DFT results

Q: What does r2SCAN give for a native Si interstitial in β-trisilicon tetranitride (charge -2, atom: N with 3 Si at 1.67 to 1.79 Å, 2.9 Å from the defect)?
A: The ground-state partial charge on nitrogen from Bader analysis is -2.31 e and the change in N Bader charge relative to the perfect crystal is 0.00 e.